Computed values

LAK predicts that SnPbAuI7 (space group P1, no. 1) (remark: doubtful: it includes the strain energy of another functional's geometry) has an energy of mixing from Pb2AuI7 and Sn2AuI7 in the P-1 structure of -0.974 meV/atom.